{"formula": "CsCl-type RhAl(110) with one adsorbed Ti atom per cell", "case": "100 Å² surface cell", "xc": "r2SCAN", "remark": "not checked against measurements; a wider cell would probably scatter more", "k∥-conserving fraction of electron reflection": 0.79, "fraction of electrons reflected into a different band": 0.14}
{"formula": "aluminum-terminated (001) face of theta-phase CuAl2 after adsorption of one nitrogen atom per cell", "case": "144 Å² surface supercell", "xc": "r2SCAN", "remark": "not checked against measurements", "k∥-conserving fraction of electron reflection": 0.85, "fraction of electrons reflected into a different band": 0.21}
{"formula": "Si-terminated fluorite CoSi2(100) with a flat, clean surface", "case": "113 Å² surface supercell", "xc": "r2SCAN", "remark": "not checked against measurements; the bare face reconstructs in this cell", "k∥-conserving fraction of electron reflection": 0.51, "fraction of electrons reflected into a different band": 0.45}
{"formula": "L12 Al3Li(111) under a thin melt-quenched TiN layer", "case": "layer atom density 43 per nm², sample mean (N = 2), simulation cell area 111 Å²", "xc": "r2SCAN", "remark": "not checked against measurements; a learned potential made the layer; so thin a layer can crystallize, which makes the result depend on the cell", "k∥-conserving fraction of electron reflection": 0.38, "fraction of electrons reflected into a different band": 0.51}